First-principles data

1. amorphous-phase InGaZnO4, O atom (bonded to 3 In; 3.43 Å from the defect) at interstitial H (charge -1; as a hydroxyl; nearest metals Ga at 2.5 Å, In at 2.7 Å, In at 2.9 Å, In at 2.9 Å and Zn at 3.0 Å): r2SCAN (remark: not checked against measurements; a learned potential made the glass; it may ionize in a larger cell; metals trap two of the electrons, and in HSE06 such forms are almost never as stable as charge +1; includes a lasting rearrangement of the glass; without the cell's charged background, about 0.2 eV higher per unit of positive charge; with the core hole its sign may differ) initial-state O 1s core-level binding energy shift relative to the O average in the defect-free film -0.59 eV, O 1s binding energy shift in the initial-state approximation, relative to the same atom without the defect 0.13 eV
2. amorphous In-Ga-Zn-O (In:Ga:Zn = 2:1:1), O atom (bonded to 3 In and 1 Zn; 2.62 Å from the defect) at an O vacancy holding two H (charge 0; as two H on metals; the missing O was bonded to 3 In and 1 Zn; nearest metals In at 2.0 Å, In at 2.2 Å, In at 2.3 Å, Zn at 3.1 Å and Ga at 3.6 Å): r2SCAN (remark: not checked against measurements; a learned potential made the glass; with the core hole its sign may differ) initial-state O 1s core-level binding energy shift relative to the O average in the defect-free film 0.80 eV, O 1s binding energy shift in the initial-state approximation, relative to the same atom without the defect -0.42 eV
3. amorphous ternary oxide containing indium and gallium in a mole ratio of 1 to 1, O atom (bonded to 3 In; 3.87 Å from the defect) at interstitial H (charge -1; as a hydroxyl; nearest metals Ga at 2.4 Å, In at 2.6 Å, In at 2.7 Å, Ga at 2.8 Å and Ga at 2.9 Å): r2SCAN (remark: not checked against measurements; a learned potential made the glass; the structure isn't a minimum in HSE06; metals trap two of the electrons, and in HSE06 such forms are almost never as stable as charge +1; includes a lasting rearrangement of the glass; without the cell's charged background, about 0.2 eV higher per unit of positive charge; with the core hole its sign may differ) initial-state O 1s core-level binding energy shift relative to the O average in the defect-free film -0.42 eV, O 1s binding energy shift in the initial-state approximation, relative to the same atom without the defect 0.26 eV
4. amorphous ternary oxide containing indium and zinc in a mole ratio of 5 to 1, O atom (bonded to 3 In; 3.23 Å from the defect) at an O vacancy (charge +2; the missing O was bonded to 3 In; nearest metals In at 2.0 Å, In at 2.3 Å, In at 2.7 Å, In at 3.2 Å and In at 3.3 Å): r2SCAN (remark: not checked against measurements; a learned potential made the glass; without the cell's charged background, about 0.2 eV higher per unit of positive charge; with the core hole its sign may differ) initial-state O 1s core-level binding energy shift relative to the O average in the defect-free film -0.17 eV, O 1s binding energy shift in the initial-state approximation, relative to the same atom without the defect 0.13 eV
5. amorphous In-Ga-Zn-O (In:Ga:Zn = 3:1:1), O atom (bonded to 1 In, 1 Ga and 2 Zn; 2.93 Å from the defect) at an O vacancy holding one H (charge -1; as H on metal; the missing O was bonded to 2 In and 2 Zn; nearest metals Ga at 1.6 Å, In at 1.6 Å, Zn at 2.1 Å, Ga at 3.2 Å and Zn at 3.4 Å): r2SCAN (remark: not checked against measurements; a learned potential made the glass; it may ionize in a larger cell; metals trap two of the electrons, and in HSE06 such forms are almost never as stable as charge +1; without the cell's charged background, about 0.2 eV higher per unit of positive charge; with the core hole its sign may differ) initial-state O 1s core-level binding energy shift relative to the O average in the defect-free film -0.22 eV, O 1s binding energy shift in the initial-state approximation, relative to the same atom without the defect -0.57 eV
6. amorphous In-Ga-Zn-O (In:Ga:Zn = 5:1:3), O atom (bonded to 3 In; 3.85 Å from the defect) at an O vacancy (charge +2; the missing O was bonded to 3 In; nearest metals In at 2.3 Å, In at 2.6 Å, In at 2.6 Å, Zn at 2.9 Å and In at 2.9 Å): r2SCAN (remark: not checked against measurements; a learned potential made the glass; without the cell's charged background, about 0.2 eV higher per unit of positive charge; with the core hole its sign may differ) initial-state O 1s core-level binding energy shift relative to the O average in the defect-free film -0.06 eV, O 1s binding energy shift in the initial-state approximation, relative to the same atom without the defect 0.03 eV